clean tungsten (110) surface, (cyclopentadienyl)tris(dimethylamido)hafnium adsorbed on a full inhibitor layer of trimethylamine (bound by NMe3 → C3H8N* + ½ H2; 3.4 per nm²), 1.48 nm² supercell / rev-vdW-DF2//r²SCAN+rVV10 (remark: not checked against measurements) / adsorption energy of the intact molecule, negative when bound: -0.63 eV
methylated amorphous SiO2 (a model of SiOCH), with 2.8 Si-CH3 and 1.4 OH per nm², tricarbonyl(trimethylenemethane)ruthenium adsorbed on a full inhibitor layer of bis(dimethylamino)dimethylsilane (bound by SiMe2(NMe2)2 + H* → SiC4H12N* + C2H7N; 0.7 per nm²), 1.45 nm² cell / HSE06-D3(BJ)//r²SCAN+rVV10 (remark: not checked against measurements; one patch of a glass that a learned potential made; the slab may have a lower form) / adsorption energy of the intact molecule, negative when bound: -0.67 eV
amorphous Si3N4 with 4.3 NH2 and 4.3 NH per nm², tetrakis(dimethylamido)hafnium adsorbed on a full inhibitor layer of CF3COOH (bound by CF3COOH + NH2* → C2O2F3* + NH3; 3.4 per nm²), less one molecule per cell,, 1.16 nm² cell / optB88-vdW//r²SCAN+rVV10 (remark: not checked against measurements; one patch of a glass that a learned potential made; the slab has a lower form) / adsorption energy of the intact molecule, negative when bound: -1.05 eV
clean ruthenium (0001) surface, tricarbonyl(trimethylenemethane)ruthenium adsorbed on a full inhibitor layer of benzenethiol (bound by PhSH → C6H5* + S* + ½ H2; 1.9 per nm²), less one molecule per cell,, 1.57 nm² supercell / rev-vdW-DF2//r²SCAN+rVV10 (remark: not checked against measurements) / adsorption energy of the intact molecule, negative when bound: -3.34 eV